## Gd2WO6 [C2/c]
r²SCAN results
elastic constant (C11): 192 GPa
elastic constant (C12): 69.9 GPa
elastic constant (C13): 94.7 GPa
elastic constant (C22): 208 GPa
elastic constant (C23): 84.1 GPa
elastic constant (C33): 248 GPa

## AcCuIrO5 [P-1, triclinic]
r2SCAN+U results
nearest neighbours (Cu–O): 1.86 Å
nearest neighbours (Ir–O): 1.91 Å
nearest neighbours (Ac–O): 2.54 Å

## LiNp3O12Rb2 [R-3m, rhombohedral]
r²SCAN results
field gradient Vzz (Rb): 0.80 ×10²¹ V/m²
field gradient's asymmetry (Rb): 0.00
quadrupole coupling size (Rb): 2.58 MHz
highest NQR line (Rb): 1.29 MHz
field gradient Vzz (Li): 0.034 ×10²¹ V/m²
field gradient's asymmetry (Li): 0.00

## PdY3Zn8 [R3m, rhombohedral]
r²SCAN results
wavelength (dip in reflectance): 440 nm
reflectance (dip in reflectance): 47 %

## La2MnRh3Sn4 [P-4m2, tetragonal]
r²SCAN results
states at the Fermi level per eV per atom of its element (La 5d): 0.70
states at the Fermi level per eV per atom of its element (La 4f): 0.087
states at the Fermi level per eV per atom of its element (Mn 3d): 0.41
states at the Fermi level per eV per atom of its element (Rh 4d): 0.58
states at the Fermi level per eV per atom of its element (Sn 5s): 0.029
states at the Fermi level per eV per atom of its element (Sn 5p): 0.43

## Br6PbRbV [C2, monoclinic]
r2SCAN+U+rVV10 results
electron density of states mass: 9.3 m_e
effective density of conduction states at 300 K: 7.1e+20 per cm³
distance to the next conduction band of its spin: 1.20 eV
distance to the conduction bottom of the other spin: 1.29 eV
hole mass: 2.8 m_e
hole density of states mass: 2.6 m_e

## FePd6Pt2 [P42/mnm]
r²SCAN results
states at the Fermi level: 0.73 per eV per atom

## Au5Cu [C2/m, monoclinic]
r²SCAN results
volume: 16.7 Å³ per atom

## CrGaIrO6 [P4_2nm, tetragonal]
r2SCAN+U results
largest spin moment within a sphere: 2.10 μB
best other order less best altermagnet: -89 meV per magnetic atom

## HfTiRu [Imma]
r²SCAN results
quadrupole coupling size (Ti): 17.2 MHz
highest NQR line (Ti): 3.69 MHz
field gradient Vzz (Ru): -11.0 ×10²¹ V/m²
field gradient's asymmetry (Ru): 0.05
quadrupole coupling size (Ru): 122 MHz
highest NQR line (Ru): 36.6 MHz

## Cu3O16P4Sr3 [C2/c, monoclinic]
r2SCAN shifted to the HSE06 gap results
refractive index at long wavelengths: 1.67
electronic permittivity: 2.80
refractive index at 589 nm: 1.70
birefringence at long wavelengths: 0.048
birefringence at 589 nm: 0.056
Abbe number: 37

## Ca2CeSe6Tl3 [C2/m, monoclinic]
r2SCAN+rVV10 results
resistivity times mean free path along worst axis: 54.4 ×10⁻¹⁶ Ω m²

## Ba2K14O9 [P-3, trigonal]
r²SCAN results
energy above hull: 12 meV/atom
cohesive energy: 3.07 eV/atom
density: 2.77 g/cm³

## CoGe2MnY [I-4m2, tetragonal]
r²SCAN results
resistivity times mean free path along worst axis: 362 ×10⁻¹⁶ Ω m²

## LaGaF6 [R-3m]
r²SCAN results
energy above hull: 49 meV/atom
cohesive energy: 5.16 eV/atom
density: 5.55 g/cm³

## LaNNiP [P4/nmm, tetragonal]
r²SCAN results
resistivity times mean free path along worst axis: 31.0 ×10⁻¹⁶ Ω m²